At the DFT (r2SCAN) level, Ca2SeTe (P-6m2) shows a lowest optical-branch frequency at the BZ center (negative for an imaginary mode) of 69.88 cm^-1, an average ε∞ of 4.308, a polarization-averaged long-wavelength refractive index of 2.075 and an extraordinary minus ordinary refractive index of 0.185. According to WC, cubic CuNiP (No. 216) has a lowest optical-branch frequency at the BZ center (negative for an imaginary mode) of 196.0 cm^-1. At the PET-MAD-S 1.6 (machine-learned potential) level, NbGeP (P4/nmm) shows a lowest optical-branch frequency at the BZ center (negative for an imaginary mode) of 118.6 cm^-1. According to DFT (r2SCAN), rhombohedral Cl6CsLi2Rh (No. 148) has a lowest optical-branch frequency at the BZ center (negative for an imaginary mode) of 37.19 cm^-1, an average ε∞ of 2.856, a polarization-averaged long-wavelength refractive index of 1.690 and an extraordinary minus ordinary refractive index of -0.143. According to DFT (r2SCAN), cubic CoFeGaV (No. 216) (+1.6% biaxial strain in the (001) plane, other dimensions held) (remark: doubtful) has a lowest optical-branch frequency at the BZ center (negative for an imaginary mode) of 197.8 cm^-1. At the DFT-PBEsol level, rhombohedral CdSeTe3Zn3 (No. 160) (at 4 GPa) shows a lowest optical-branch frequency at the BZ center (negative for an imaginary mode) of 25.23 cm^-1. At the DFT-PBEsol level, NaAlGeO4 (I-4) shows a lowest optical-branch frequency at the BZ center (negative for an imaginary mode) of 125.6 cm^-1, an average ε∞ of 2.662, a polarization-averaged long-wavelength refractive index of 1.632 and an extraordinary minus ordinary refractive index of 0.015. At the DFT-PBEsol level, SrGeS2 (R-3m) shows a lowest optical-branch frequency at the BZ center (negative for an imaginary mode) of 24.40 cm^-1, an average ε∞ of 8.835 and a polarization-averaged long-wavelength refractive index of 2.973. At the MACE-MPA-0 (machine-learned potential) level, triclinic P4RuSi4 (No. 1) shows a lowest optical-branch frequency at the BZ center (negative for an imaginary mode) of 157.8 cm^-1. At the r2SCAN+D3(BJ) level, monoclinic Al2SSe2 (No. 8) shows a lowest optical-branch frequency at the BZ center (negative for an imaginary mode) of 57.58 cm^-1. At the DFT-PBEsol level, rhombohedral AuCa2Co3 (No. 166) (+2% biaxial strain in the (10-10) plane, other dimensions held) shows a lowest optical-branch frequency at the BZ center (negative for an imaginary mode) of 98.81 cm^-1. According to hybrid DFT (HSE06), tetragonal Ag2CdI4 (No. 111) has a lowest optical-branch frequency at the BZ center (negative for an imaginary mode) of 28.02 cm^-1. According to DFT (r2SCAN), tetragonal HfO4Si (No. 125) has a lowest optical-branch frequency at the BZ center (negative for an imaginary mode) of 125.0 cm^-1. According to DFT (r2SCAN), tetragonal K2Te (No. 129) has a lowest optical-branch frequency at the BZ center (negative for an imaginary mode) of 45.76 cm^-1. According to DFT-PBEsol, tetragonal Ag2CdSe4 (No. 88) (at 8 GPa) has a lowest optical-branch frequency at the BZ center (negative for an imaginary mode) of -46.25 cm^-1. At the DFT (r2SCAN) level, tetragonal Ga2GeIn (No. 123) (remark: doubtful) shows a lowest optical-branch frequency at the BZ center (negative for an imaginary mode) of -45.30 cm^-1. At the DFT-PBEsol level, rhombohedral AlBiHg2O6 (No. 146) (on the lattice of Cd2AlBiO6) shows a lowest optical-branch frequency at the BZ center (negative for an imaginary mode) of 61.98 cm^-1. At the SevenNet-l3i5 (machine-learned potential) level, YGa4ScN6 (P3m1) shows a lowest optical-branch frequency at the BZ center (negative for an imaginary mode) of 49.92 cm^-1. At the DFT-PBEsol level, monoclinic HfPtS8Sn2 (No. 12) shows a lowest optical-branch frequency at the BZ center (negative for an imaginary mode) of -67.80 cm^-1. At the PBE0 level, rhombohedral O8PSr3V (No. 160) shows a lowest optical-branch frequency at the BZ center (negative for an imaginary mode) of -72.23 cm^-1. According to DFT-PBEsol, B1 CaO (+0.8% uniaxial strain along [110]) has a lowest optical-branch frequency at the BZ center (negative for an imaginary mode) of 268.4 cm^-1, an average ε∞ of 3.851 and a polarization-averaged long-wavelength refractive index of 1.962. As measured, unstrained CaO (lime, Fm-3m) has a refractive index of 1.84 (average index). As measured, unstrained CaO (rocksalt, Fm-3m) has an electronic permittivity of 3.33. At the HISS level, L10 FePt shows a lowest optical-branch frequency at the BZ center (negative for an imaginary mode) of 168.9 cm^-1. According to PET-OMat-S (machine-learned potential), CuNiO2 (C2/m) (+1% biaxial strain in the (001) plane) has a lowest optical-branch frequency at the BZ center (negative for an imaginary mode) of 148.3 cm^-1. According to DFT (r2SCAN), trigonal CdO6SnTe (No. 149) has a lowest optical-branch frequency at the BZ center (negative for an imaginary mode) of 112.0 cm^-1, an average ε∞ of 3.838, a polarization-averaged long-wavelength refractive index of 1.959 and an extraordinary minus ordinary refractive index of -0.145.